First-principles data

r2SCAN meta-GGA predicts that Ba2AgUO6 in #12 has a shortest U–O distance of 2.00 angstrom, a shortest Ag–O distance of 2.17 angstrom and a shortest Ba–O distance of 2.66 angstrom. r2SCAN meta-GGA predicts that Rb3H2(BH4) in #36 has a shortest B–H distance of 1.22 angstrom and a shortest Rb–H distance of 2.85 angstrom.